formula; symmetry; case; method; remark; result
Co(CO)4 on Al/Co-terminated CoAl(110) with 17.6 preadsorbed Co atoms per nm²; -; surface cell area 0.91 nm²; optB88-vdW//rev-vdW-DF2; "the same calculation in rev-vdW-DF2 missed its lab check on clean surfaces; an adsorbed state may be short-lived; it may split as it lands"; surface binding energy of the adsorbate, Eb (negative if bound) -4.15 eV
bare AlN(10-10) surface; -; ordered monolayer of the sulfonic acid C10H5F17O3S (R-SO3H → RSO3* + H*, R = 1H,1H,2H,2H-perfluorodecyl, H* on a surface anion), packing density 2.16 molecules/nm², 1 per supercell; rev-vdW-DF2; "this kind of calculation missed its lab check; such changes were mostly too negative"; work function shift relative to the uncoated surface, from the vacuum potential step in the absence of band bending -0.48 eV
monolayer MoS2 with 2.9 F per nm² added; -; recoil ejection of S2MoF3 from the surface, recoil group: whole S2MoF3, direction: outward normal, S-Mo bonds to surface: 2, depth of group's S below highest atom: 3.93 Å, cell: 1.40 nm², temperature: 0 K; r2SCAN+rVV10 on r2SCAN geometries; not checked against measurements; neutral S2MoF3 removal energy at frozen geometry 3.56 eV
4H-SiC(0001) slab whose top-layer Si atoms are each capped with a single H; -; etch step (*C)3Si• + SF4(g) → (*C)3SiF + SF3(g) (the dangling bond taking F from SF4), 0.98 nm² surface cell; transition-state theory on HSE06-D3(BJ)//r2SCAN+rVV10 with a CCSD(T) cluster correction; "this method missed its lab check on barriers; on the hexagonally stacked one of this polytype's two terraces; semilocal DFT tends to lower or remove radicals' barriers"; "log10 of the elementary-step rate per free surface site in s⁻¹ from the gas at p = 1 Torr and T = 25 °C -8.5; log10 of the elementary-step rate per free surface site in s⁻¹ from the gas at p = 1 Torr and T = 250 °C -3.8; log10 of the elementary-step rate per free surface site in s⁻¹ from the gas at p = 1 Torr and T = 600 °C -1.0; log10 of the rate constant in s⁻¹ for reaction from the adsorbed state at 25 °C 0.0; log10 of the rate constant in s⁻¹ for reaction from the adsorbed state at 250 °C 5.6"
MgO; Fm-3m; Ti on Mg's site next to interstitial H, charge -1, spin 1, about C3v symmetry, nucleus: H with 1 Ti at 1.69 Å and 3 Mg at 1.79 Å, part of the defect, 1.69 Å from the atom with the most spin; DFT-HSE06; -; "isotropic component of the ¹H hyperfine tensor -22.9 MHz; ¹H dipolar hyperfine coupling T (A∥ = a_iso + 2T) 11.1 MHz; Voronoi spin population of the atom 0.056 electrons; s-orbital spin population in the atom's PAW sphere -0.011 electrons; p-projected spin magnetization within the atom's PAW sphere 0.002 electrons"
wurtzite GaN; P6_3mc; B–Li complex (B_Ga–Li_i), charge state +1, Cs symmetry; DFT-r2SCAN; -; "minimum Li-N bond distance at the defect site 1.869 Å; minimum B-N bond distance at the defect site 1.579 Å; total spin magnetic moment 0 Bohr magnetons"
initially bare InP(110), after adsorbing 12.2 O per nm²; -; 1.47 nm² cell; r2SCAN+rVV10; a rebuilt layer, which a real surface needn't reach; "mean q_Bader(O) for added O bonded to 1 In and 1 P -1.50 e; mean r_O–In for added O bound to 1 In and 1 P 2.162 Å; mean d(O–P) for added O coordinated to 1 In and 1 P 1.525 Å"
rutile TiO2; -; substitutional Co on the Ti site (CoTi), total magnetic moment 4 μB for q = -1 and 3 μB for q = -2; HSE06 + one-dimensional multiphonon theory; "the spin is unsure; depends on the cell's size; the host also self-traps holes; other routes probably dominate; depends on where the coupling is taken; such values missed their lab check badly, and real capture can be far faster"; "direct nonradiative multiphonon hole capture cross section at T = 300 K, initial charge state -2 5.1e-19 cm²; direct nonradiative multiphonon hole capture cross section at T = 150 K, initial charge state -2 5.7e-19 cm²; direct nonradiative multiphonon hole capture cross section at T = 450 K, initial charge state -2 5.5e-19 cm²; direct multiphonon rate coefficient for hole capture at T = 300 K into the defect with initial charge q = -2 3.7e-12 cm³/s; local Arrhenius activation energy of the cross-section for capturing a hole at charge -2, near 300 K 0.00 eV"
monoclinic HfO2; P21/c; Mg on Hf's site next to Y on Hf's site, in its lowest form at each charge; DD-r2SCAN; "the pair may not be bound; its two charges lie on unlike sites or axes; not checked against measurements"; "E(3-/-) - E_VBM 1.99 eV; pressure coefficient of the energy separation from the VBM up to the (-1/-3) level 11 meV/GPa; pressure coefficient of EC − ε(-1/-3) -4 meV/GPa"
AlH3(N(CH3)3) adsorbed on Al-terminated Al3Ta(110) precovered with 7.2 CH3 per nm²; -; 1.4 nm² cell; rev-vdW-DF2; "an adsorbed state may be short-lived; the layer has a lower arrangement that the search missed"; "shortest Al(adsorbate)–Al(surface) bond length 2.78 Å; minimum bond length from adsorbed-species aluminum to surface tantalum 2.84 Å; minimum bond length from adsorbed-species hydrogen to surface tantalum 1.93 Å; minimum bond length from adsorbed-species hydrogen to surface aluminum 1.88 Å; d(Al–N) in the adsorbate 2.24 Å; d(C–N) in the adsorbate 1.49 Å"
single Cl atom inserted into amorphous Ru80P20; -; single cell, lowest-energy configuration, local environment Ru (2.31, 2.34, 2.38, 2.47, 2.56, 2.79 Å), no ZPE; PBEsol on rescaled r2SCAN geometries; "not checked against measurements; a most stable site has a host atom moved to another place, and a lower one may have been missed; a learned potential made the glass"; lowest site solution energy per atom referenced to gaseous Cl2 1.37 eV
beta-Ga2O3; C2/m; Li on Ga's site next to Zr on Ga's site, in its lowest form at each charge; DFT-HSE06; "the supercell may bias an open shell's anisotropy; its two charges lie on unlike sites or axes; not checked against measurements"; "thermodynamic transition level ε(+1/0) relative to the valence band maximum at a hydrostatic volumetric strain of -1.5% 0.767 eV; thermodynamic transition level ε(+1/0) relative to the valence band maximum at a hydrostatic volumetric strain of +1.5% 0.831 eV; (+1/0) charge transition level above the VBM at -2% biaxial strain in the (001) plane 0.799 eV; (+1/0) charge transition level above the VBM at +2% biaxial strain in the (001) plane 0.711 eV; Fermi level above EV at which the stable charge state changes between +1 and 0, at -1% strain under uniaxial stress along [100] 0.807 eV; Fermi level above EV at which the stable charge state changes between +1 and 0, at +1% strain under uniaxial stress along [100] 0.794 eV"